ωB97X-D3(BJ) gives gaseous Si(CH3)3(OSiF(OSiH3)2) a dipole moment of 2.64 D. scalar-relativistic r2SCAN gives a free pair of neutral rhodium and barium atoms (lowest electronic state found, positive if the Ba end is positive) a dipole moment (0.35 Å apart) of -1.32 D, a dipole moment (0.4 Å apart) of -1.02 D, a dipole moment (0.45 Å apart) of 0.34 D, a dipole moment (0.5 Å apart) of 1.75 D, a dipole moment (0.6 Å apart) of -1.24 D and a dipole moment (0.7 Å apart) of 2.85 D. ωB97M-V without VV10//ωB97X-D3(BJ) predicts that gaseous Mo(NtBu)(OH)2 (name: (tert-butylimido)dihydroxomolybdenum) (remark: a ground state's spin is unsure) has a dipole moment of 2.22 D. scalar-relativistic r2SCAN gives a free pair of neutral arsenic and rubidium atoms (lowest electronic state found, positive if the Rb end is positive) a dipole moment (1.3 Å apart) of 4.78 D, a dipole moment (1.4 Å apart) of 5.08 D, a dipole moment (1.5 Å apart) of 5.37 D, a dipole moment (1.6 Å apart) of 5.65 D, a dipole moment (1.8 Å apart) of 6.15 D and a dipole moment (2 Å apart) of 6.64 D. scalar-relativistic r2SCAN predicts that a free pair of neutral chlorine and manganese atoms (lowest electronic state found, positive if the Mn end is positive) has a dipole moment (1.1 Å apart) of 0.98 D, a dipole moment (1.2 Å apart) of 1.47 D, a dipole moment (1.3 Å apart) of 1.67 D, a dipole moment (1.4 Å apart) of 1.80 D, a dipole moment (1.5 Å apart) of 1.92 D and a dipole moment (1.6 Å apart) of 2.06 D. PBE0-D3(BJ) gives gaseous GeH3(SMe) a dipole moment of 1.45 D, a HOMO energy of -6.76 eV, a computed HOMO-LUMO gap of 6.42 eV, a zero-point energy of 163.3 kJ/mol, a standard entropy at 298 K of 323 J/(mol K) and a harmonic wavenumber of the strongest infrared band of 2131 cm-1. ωB97M-V without VV10//ωB97X-D3(BJ) predicts that gaseous BH(NEt2) (name: (diethylamido)hydridoboron) has a dipole moment of 2.49 D. ωB97M-V without VV10//ωB97X-D3(BJ) gives gaseous AlMe2(CH2SiMe3) (name: dimethyl(trimethylsilylmethyl)aluminium) a dipole moment of 0.43 D. ωB97M-V without VV10//ωB97X-D3(BJ) gives gaseous WH (name: tungsten monohydride) a dipole moment of 2.09 D. scalar-relativistic r2SCAN gives an isolated pair of neutral Zn and Sn atoms (lowest electronic state found, positive if the Sn end is positive) a dipole moment (0.7 Å apart) of -1.58 D, a dipole moment (0.8 Å apart) of -0.62 D, a dipole moment (0.9 Å apart) of -0.59 D, a dipole moment (1 Å apart) of -0.17 D, a dipole moment (1.1 Å apart) of 0.02 D and a dipole moment (1.2 Å apart) of 0.32 D. PBE0-D3(BJ) predicts that gaseous HfCl(OMe)3 has a dipole moment of 3.51 D, a HOMO energy of -7.99 eV, a computed HOMO-LUMO gap of 7.58 eV, a zero-point energy of 329.4 kJ/mol, a standard entropy at 298 K of 497 J/(mol K) and a harmonic wavenumber of the strongest infrared band of 1224 cm-1. scalar-relativistic r2SCAN gives an isolated pair of neutral Mg and P atoms (lowest electronic state found, positive if the P end is positive) a dipole moment (0.9 Å apart) of -1.99 D, a dipole moment (1 Å apart) of -2.06 D, a dipole moment (1.1 Å apart) of -2.20 D, a dipole moment (1.2 Å apart) of -2.49 D, a dipole moment (1.3 Å apart) of -2.97 D and a dipole moment (1.4 Å apart) of -3.60 D.